First-principles data

PBE gives a PtNiSi2(1 0 0) slab in No. 31 (t_film = 3.5 Å) (remark: doubtful: it includes the strain energy of another functional's geometry) a γ_surf of 1.51 J m-2. PBEsol predicts that SnGeO4 in No. 119 has a heat of formation of -1.66 eV atom⁻¹. PBE predicts that a neutral missing Sb atom in breithauptite (NiSb) (48-site supercell, μ_Sb at the Sb-rich limit) has a defect formation enthalpy ΔHf of 1.97 eV. r2SCAN predicts that a face-centered cubic Ru(1 1 1) slab (t_film = 17.6 Å) (remark: doubtful: it includes the strain energy of another functional's geometry) has a γ_surf of 2.49 J m-2.